First-principles data

Q: What does RPBE//r2SCAN+rVV10 give for initially bare Si(100), with buckled dimers (p(2×2)), after adsorbing 13.5 S per nm² (1.18 nm² cell) (remark: a rebuilt layer, which a real surface needn't reach; r2SCAN+rVV10 missed its lab check on level shifts)?
A: The ΔE_vac vs. the unmodified surface (referenced to the potential deep in the slab) is 0.32 eV.

Task: estimate the r2SCAN+rVV10 result for the etch step (*N)(*O)2Si(NH2) + H2O(g) → (*O)2Si(NH2)(OH) + *NH (H2O breaking the Si-N back bond) on amorphous Si2N2O with 1.7 NH2, 3.4 OH and 3.4 NH per nm² (at the Si that starts bonded to O at 1.63, O at 1.64, N at 1.71 and N at 1.72 Å, whose 1.72 Å bond breaks, 1.18 nm² cell) (remark: its edge-sharing tetrahedra may be unusually reactive; one patch of a glass that a learned potential made; one site of one small amorphous model; the surface is metastable, as it has a lower form).
Answer: Δμ⊥ per cell (initial surface → adsorbed products, outward positive) 0.29 e Å

Task: estimate the r2SCAN meta-GGA result for a pair made of zirconium incorporated on the lanthanum sublattice and an oxygen self-interstitial (Zr_{La}–O_{i}) in A-type La2O3 (charge +1, at a 6-fold site of O, C1 symmetry, atom: the defect's O, with 1 O, 1 Zr and 3 La as neighbours).
Answer: highest single-atom vibrational wavenumber with all other atoms frozen 687 cm^-1, Einstein wavenumber along the intermediate principal axis (all other atoms fixed) 390 cm^-1 and lowest vibrational wavenumber from the single-atom partial Hessian (all other atoms frozen) 295 cm^-1

Task: estimate the r2SCAN+rVV10 result for a Mo atom (bonded to 6 F, and to O of the surface) of intact adsorbed MoF6 on hydroxylated anatase TiO2(001) surface (4.7 terminal OH/nm²) (coverage 0.78 per nm²) (remark: the real surface's full reconstruction is left out; at best metastable, as a reacted form is lower).
Answer: Mo-F bond length (min) 1.83 Å, longest Mo–F bond length 2.06 Å, Mo(adsorbate)-O(surface) bond distance 1.87 Å and height along the surface normal, measured from the adsorbate-free slab's topmost heavy atom 1.0 Å

Task: estimate the r2SCAN ΔSCF on r2SCAN+rVV10 geometries result for a surface Rh atom (bonded to 9 Rh, and to I of the adsorbate; 0.1 Å above the adsorbate-free surface's top heavy atom; one of 7 alike) beside intact adsorbed TiI4 on clean (111) surface of rhodium (coverage 1.01 per nm²) (remark: its lab check passed, but had no case like this; partly dissociated, with a bond stretched by over 18%; at best metastable, as a reacted form is lower).
Answer: Rh 3d5/2 BE (vs. EF, one-point calibration to experiment) 306.85 eV, Rh 3d5/2 chemical shift referenced to the substrate's own Rh 3d5/2 line -0.37 eV, Rh 3d5/2 initial-state shift vs. the substrate line -0.45 eV and final-state term of ΔEB(Rh 3d5/2) relative to the substrate peak 0.08 eV

Task: estimate the PBEsol on rescaled r2SCAN geometries result for the O-O pair (interstitial O) in W (Im-3m) (108-site supercell) (remark: not checked against measurements; the interaction reaches far, so further shells and periodic images may matter; only an order of magnitude, with no vibrational entropy).
Answer: log₁₀ K_pair at 100 °C (dilute-limit equilibrium ratio of pair concentration to the product of isolated-solute concentrations, all per host atom) 16.7 and log₁₀ K_pair at 400 °C (dilute-limit equilibrium ratio of pair concentration to the product of isolated-solute concentrations, all per host atom) 9.2

Task: estimate the r2SCAN with HSE06 band edges result for interstitial Ar in B4C (Cm) (with the pure elements as reservoirs) (remark: a lower state may be missing; the guest may have taken a host atom's site; not checked against measurements).
Answer: formation energy with the Fermi level at midgap 11.77 eV and defect charge state q (EF at midgap) 0.00 e

Q: What does LAK on r2SCAN geometries give for an In atom (bonded to 5 O and 1 H; to 6 O without the defect; 1.98 Å from the defect) at an O vacancy holding two H (charge +2; as one H on metal and a hydroxyl; the missing O was bonded to 1 In and 2 Ga; nearest metals Ga at 1.9 Å, In at 2.2 Å, Ga at 2.5 Å, Ga at 2.8 Å and Ga at 3.6 Å) in indium gallium oxide (amorphous, 1 In per 2 Ga) (remark: such values missed their lab check, which had only other elements; a learned potential made the glass)?
A: The ¹¹⁵In nuclear quadrupole coupling constant (C_Q) is -126 MHz.

Task: estimate the r2SCAN meta-GGA result for a carbon interstitial (C_{i}) in baddeleyite (O2Zr) (net spin 1 μB at charge -3 and 0 μB at charge -4, in a metastable form at charge -4) (remark: one charge is never the lowest (negative U); the same atoms are lower as another defect).
Answer: ΔQ (-3/-4) 5.06 amu^½ Å and largest atomic displacement between the -3 and -4 charge states 0.39 Å

Task: estimate the HSE06 hybrid DFT result for S on O's site next to a vacancy of Hf in monoclinic HfO2 (P21/c) (charge -1, spin 1/2, on the O site with 3 Hf at a mean 2.08 Å, about C1 symmetry, nucleus: S with 1 O at 1.61 Å and 2 Hf at 2.77 to 3.30 Å, part of the defect and with the most spin) (remark: this charge is never the stable one).
Answer: ³³S nuclear quadrupole coupling constant 47.0 MHz, η_EFG 0.84, ∫(ρ↑ − ρ↓) dV over the atom's Voronoi cell 0.625 electrons, s-orbital spin population in the atom's PAW sphere 0.017 electrons, spin-up minus spin-down p occupation in the atom's PAW sphere 0.419 electrons and d-projected spin magnetization within the atom's PAW sphere 0.005 electrons

Task: estimate the HSE06 hybrid DFT result for nitrogen incorporated in place of oxygen in an amorphous In-Zn-O network (In-to-Zn ratio of 1 to 2) (mean over 3 sites with 2 In + 1 Zn around the defect's anion, Fermi level at the conduction band minimum, against ½N2 and ½O2) (remark: a learned potential made the glass; not checked against measurements, and a related check on crystals missed; a single hole may be bound too weakly).
Answer: ΔEf (charge 0) 4.70 eV

Task: estimate the r2SCAN+rVV10 result for a surface O atom (bonded to Si, and to Si of the adsorbate; 0.1 Å above the adsorbate-free surface's top heavy atom) beside the adsorbed product of the step O-SiHCl2* + O3 → O-SiCl2(OOOH)* (earlier: SiHCl3 binds at O-H and loses Cl as HCl) on α-cristobalite SiO2(101) with 4.9 Q³ silanols/nm² (coverage 0.61 per nm²) (remark: the product may have lower forms).
Answer: r(O-Si) 1.63 Å and O–Si bond length to the adsorbate 1.61 Å

Task: estimate the r2SCAN meta-GGA result for TiB2 (P6/mmm) (AlB2-type structure, in shear on (0001) along [1-100], other stresses relaxed).
Answer: volume strain εV under 21% applied shear strain 5.1 %, volume strain εV under 24.5% applied shear strain 6.6 %, volume strain εV under 28% applied shear strain 8.3 %, volume strain εV under 31.5% applied shear strain 9.9 % and volume strain εV under 35% applied shear strain 11.7 %

Q: What does harmonic transition-state theory on r2SCAN+rVV10//rev-vdW-DF2 give for cyclo[C(CH3)(SiCl3)CHCHCHCH]* → cyclo[C(CH3)(SiCl2)CHCHCHCH]* + Cl* over Si-terminated HfSi(210) in the b < c < a axis setting (remark: the same calculation in rev-vdW-DF2 missed its lab check on barriers)?
A: The 200 °C forward rate constant, log10(k/s⁻¹) is 2.9, the 300 °C forward rate constant, log10(k/s⁻¹) is 4.7, the 400 °C forward rate constant, log10(k/s⁻¹) is 5.9, the log₁₀(k_−1/s⁻¹), reverse step, per site with θ = 1 for each reacting adsorbate, T = 300 °C is -12.7 and the log10 of the reaction probability per gas-surface collision at 300 °C is -3.2.

Q: What does rev-vdW-DF2 give for Ni(EtCp)2 adsorbed on Al/Ni-terminated NiAl(110) precovered with 1.8 CH3CH(CH2)CH3 per nm² (1.64 nm² cell)?
A: The net QTAIM charge on the adsorbate is -0.07 e, the change in work function due to adsorption is -0.26 eV and the highest-frequency harmonic mode of the adsorbate is 3153 cm^-1.

Q: What does HSE06 hybrid DFT give for an O atom (bonded to 3 Al at 1.79 to 1.97 Å; 3.6 Å from the defect's centre; 2.5 Å into the amorphous Al2O3 from the interface) at an O vacancy with added 2 H (charge +2; 0.1 Å into the amorphous Al2O3 from the interface) in a stack of non-crystalline Al2O3 layer over a non-crystalline InGa3Zn2O8 underlayer (remark: one small model of the interface; includes a wider rearrangement of the stack)?
A: The ground-state intrinsic atomic orbital (IAO) charge on the oxygen atom is -0.89 e.

Task: estimate the HSE06 ΔSCF on r2SCAN+rVV10 geometries result for a surface Al atom (bonded to 2 F and 2 O, and to N of the adsorbate; 0.8 Å below the adsorbate-free surface's top heavy atom) beside intact adsorbed SiMe2(NMe2)2 on a-Al2O3 with F coverage of 7.2 nm⁻² (coverage 0.90 per nm²) (remark: its lab check passed, but had no case like this; one small patch, and a learned potential made the glass; the surface is metastable, as it has a lower form).
Answer: Al 2p3/2 chemical shift referenced to the substrate's own Al 2p3/2 line 0.06 eV

Task: estimate the PBEsol on HSE06 geometries result for a pair made of carbon incorporated on the boron sublattice and the nitrogen vacancy (C_{B}–V_{N}) in h-BN (at the measured lattice, charge +1, spin 1/2, about C2v symmetry, nucleus: N with 1 C at 1.32 Å and 2 B at 1.48 to 1.50 Å, 1.32 Å from the atom with the most spin, mean of 2 alike).
Answer: ¹⁴N Fermi contact hyperfine constant 12.1 MHz, nitrogen-14 anisotropic hyperfine parameter (A∥ − a)/2 2.92 MHz, ¹⁴N NQCC 1.20 MHz and ∫(ρ↑ − ρ↓) dV over the atom's Voronoi cell 0.024 electrons

Q: What does DFT (PBEsol) give for interstitial bromine diffusion in zircon-type O4SiZr (path: the lowest for long-range travel along one line, charge +1) (remark: a rival form or path lies close; not checked against measurements)?
A: The ΔVm (> 0 if the migration barrier rises under compression) is 3.5 Å³, the dE_m/dε for in-plane biaxial strain, (001) plane (ε > 0 in tension) is -118 meV/%, the min. dE_m/dε over orientations (uniaxial stress ∥ [100], tensile ε > 0) is -176 meV/% and the largest (most positive) strain coefficient of the migration energy among orientations, under uniaxial tension along [100] is 64 meV/%.

Q: What does LAK on r2SCAN geometries give for an O atom (bonded to 1 In, 1 Ga and 1 Zn; 1.64 Å from the defect) at interstitial H (charge +1; as a hydroxyl; nearest metals Ga at 2.3 Å, Zn at 2.3 Å, Zn at 2.7 Å, Ga at 2.8 Å and In at 3.0 Å) in reduced-density amorphous InGaZnO4 (ρ = 5.53 g cm⁻³) (remark: such values missed their lab check; a learned potential made the glass)?
A: The ¹⁷O quadrupolar coupling constant C_Q is 3.55 MHz.

Task: estimate the harmonic transition-state theory on rev-vdW-DF2 result for dissociation of adsorbed SiHCl3 into SiCl3* and H* on Si-terminated WSi2(112) (tetragonal phase) bearing 4.0 N(CH3)2 per nm² (1.24 nm² cell) (remark: this method missed its lab check on clean surfaces' barriers; the barrier may be too low, as DFT didn't follow the whole path; may be too fast, as any rise to the separated fragments isn't counted).
Answer: 200 °C forward rate constant, log10(k/s⁻¹) 4.4, 300 °C forward rate constant, log10(k/s⁻¹) 5.9, 400 °C forward rate constant, log10(k/s⁻¹) 6.9 and common logarithm of the reaction probability per surface collision from the gas phase at 300 °C, layer blocking not included -7.3

Q: What does DFT (PBEsol) give for the band of the Ir-Si stretch of Si bonded to three C and Ir (mixed with the skeletal bend at Si bonded to three C and Ir; one mode per cell) at the reacting site after the step SiHMe3 → SiMe3* + H* on bare Ir(111) (1.0 nm² cell) (remark: such values missed their lab check in r2SCAN+rVV10; the product may have lower forms)?
A: The wave number (harmonic) is 300 cm^-1.

Task: estimate the r2SCAN meta-GGA result for an O atom (bonded to 1 Ga and 2 Zn; 3.11 Å from the defect) at an O vacancy holding one H (charge -1; as H on metal; the missing O was bonded to 2 Ga and 1 Zn; nearest metals Ga at 1.8 Å, Ga at 1.8 Å, Zn at 2.4 Å, Zn at 3.0 Å and Zn at 3.3 Å) in gallium zinc oxide (amorphous, 1 Ga per 1 Zn) (remark: such values missed their lab check; a learned potential made the glass; metals trap two of the electrons).
Answer: ¹⁷O quadrupolar coupling constant C_Q 3.91 MHz and quadrupolar asymmetry 0.08

Task: estimate the HSE06 on r2SCAN geometries result for a Zn atom (bonded to 4 O; 2.75 Å from the defect) at interstitial H (charge -1; as a hydroxyl; nearest metals Ga at 2.4 Å, Ga at 2.5 Å, Zn at 2.8 Å, Ga at 2.9 Å and Ga at 3.0 Å) in amorphous Ga-Zn oxide (Ga:Zn = 5:1) (remark: such values missed their lab check; a learned potential made the glass; metals trap two of the electrons; includes a lasting rearrangement of the glass; the sign means little, as η is near 1).
Answer: ⁶⁷Zn quadrupolar coupling constant C_Q -14.7 MHz

Q: What does PBEsol on HSE06 geometries give for a pair made of phosphorus incorporated on the germanium sublattice and yttrium incorporated on the germanium sublattice (P_{Ge}–Y_{Ge}) in α-quartz GeO2 (charge +1, spin 1/2, about C1 symmetry, nucleus: Ge with 4 O at 1.73 to 1.81 Å, 1.81 Å from the atom with the most spin) (remark: a lower, rearranged state exists; the isotropic part lacks core polarization)?
A: The isotropic ⁷³Ge hyperfine constant is 18.7 MHz and the anisotropic ⁷³Ge hyperfine coupling constant b (A∥ = a + 2b) is 0.30 MHz.

Task: estimate the harmonic transition-state theory on r2SCAN+rVV10//rev-vdW-DF2 result for the NiSi2(111) surface reaction SiCl4* → SiCl3* + Cl* (Si-terminated slab, 13.0 at./nm² of preadsorbed Si) (1.15 nm² cell) (remark: the same calculation in rev-vdW-DF2 missed its lab check on clean surfaces' barriers; the saddle is mainly another motion than the bond's breaking).
Answer: 200 °C forward rate constant, log10(k/s⁻¹) 6.2, 300 °C forward rate constant, log10(k/s⁻¹) 7.2, 400 °C forward rate constant, log10(k/s⁻¹) 8.0 and log10 of the reaction probability per gas-surface collision at 300 °C -4.8

Q: What does HSE06 hybrid DFT give for an O vacancy holding one H in amorphous Ga-Sn-Zn oxide (Ga:Sn:Zn = 1:2:4) (remark: a learned potential made the glass; not checked against measurements)?
A: The standard deviation over sites of the lowest single-hop barrier, charge +1, from H on metal to a hydroxyl is 0.69 eV and the spread (1σ) over sites in the smallest single-hop diffusion barrier of H among the cations, charge state +1 is 0.84 eV.

Q: What does HSE06 ΔSCF give for an In atom (bonded to 5 O at 2.04 to 2.34 Å; 2.2 Å from the defect's centre; 3.1 Å into the amorphous In3GaZn2O8 from the interface) at an O vacancy (charge +2; 4.0 Å into the amorphous In3GaZn2O8 from the interface) in a stack of non-crystalline HfO2 layer over a non-crystalline In3GaZn2O8 underlayer (remark: atoms' shifts narrowly missed their lab check; one small model of the interface; atoms move off their sites; the defect has rebonded away from its first site)?
A: The change in the same atom's In 3d binding energy on introducing the defect is 0.53 eV.

Q: What does DD-RSH-CAM give for tantalum incorporated on the niobium sublattice (Ta_{Nb}) in B-Nb2O5 (C2/c, #15) (remark: a further charge may be stable)?
A: The sole stable charge state is 0.00 e.

Q: What does B2GP-PLYP-D3(BJ)//ωB97X-D3(BJ) give for the gas-phase dissociation Co(vtms)(CO)2(NO) → Co(vtms)(CO)2 + NO (vtms: vinyltrimethylsilane) (remark: not checked against measurements; spin-contaminated)?
A: The bond dissociation energy at 0 K is 1.14 eV.

Task: estimate the r2SCAN on r2SCAN+rVV10 geometries result for a C atom (bonded to H and 2 C; one of 4 alike) of intact adsorbed benzene on bare Ge(100) p(2×2) surface with tilted dimers (coverage 0.78 per nm²).
Answer: initial-state Bader charge of C (no core hole) -0.11 e, atoms-in-molecules (AIM) charge on C with the core vacancy present and its charge counted -1.24 e and Bader electrons gained by the adsorbate upon core-hole creation (overestimates the charge transfer) 0.41

Task: estimate the RPBE on r2SCAN+rVV10 geometries result for a zero-bias junction of FE Hf0.5Zr0.5O2(001) (Pca2_1) with O-terminated IrO2(100) on both sides (8 cation planes thick, ordered alloy, rutile IrO2 strained to fit the film, abrupt single-domain model, polarization counted from cubic fluorite, with 1/2 O removed and 1/2 F added for each outermost cation at its top interface, polarized away from the top interface) (remark: not checked against measurements; the reference film became distorted at an interface).
Answer: n-type Schottky barrier shift at the top interface with respect to the stoichiometric case -0.73 eV